Calculated properties

We ran r²SCAN on r²SCAN+rVV10 geometries on an F atom (bonded to 2 Hf of the surface) of the adsorbed product of the step MoF6 → MoF5* + F* on clean (-111) face of HfO2 in the monoclinic phase (adsorbed at an areal density of 0.76/nm²) (remark: the product may have lower forms) and found that its F Bader charge (ground state) is -0.75 e, its Bader charge of F with the core hole (hole charge included) is -0.01 e and its ΔN_Bader of the adsorbate (core-hole state minus ground state, overestimates charge transfer) is 0.15. When an F atom (in C2HF3O2; bonded to C; one of 3 alike) of reacted CF3COOH (turned into C3H4F3O2 (with CH3 from the slab, on Si)) on α-cristobalite SiO2(101) with 2.4 OSiMe3 and 2.4 OH per nm² (coverage 0.61 per nm²) is calculated with r²SCAN on r²SCAN+rVV10 geometries (remark: one of several forms of this termination; other products may be lower), the F Bader charge (ground state) is -0.67 e, the Bader charge of F with the core hole (hole charge included) is 0.07 e, the ΔN_Bader of the adsorbate (core-hole state minus ground state, overestimates charge transfer) is 0.13 and the spread of the F 1s initial-state shifts across like atoms (highest minus lowest) is 0.08 eV. When an F atom (bonded to Si of the surface) of reacted HF (split into F (on Si) and H (on N)) on clean β-Si3N4(0001) surface (adsorbed at an areal density of 0.67/nm²) is calculated with r²SCAN on r²SCAN+rVV10 geometries (remark: the surface is metastable, as it has a lower form; other products may be lower), the F Bader charge (ground state) is -0.84 e, the Bader charge of F with the core hole (hole charge included) is -0.02 e and the ΔN_Bader of the adsorbate (core-hole state minus ground state, overestimates charge transfer) is 0.18. When a surface F atom (bonded to O of the adsorbate; 1.4 Å above the adsorbate-free surface's top heavy atom) beside reacted atomic O (turned into FO (with F from the slab, on Al)) on Al2O3(0001) (α phase, fluorinated, bridging F: 15.3 nm⁻²) (adsorbed at an areal density of 0.73/nm²) is calculated with r²SCAN on r²SCAN+rVV10 geometries (remark: other products may be lower; less sure, as electrons probably drifted into a level that the hole pulls down), the Bader charge of F with the core hole (hole charge included) is 0.26 e.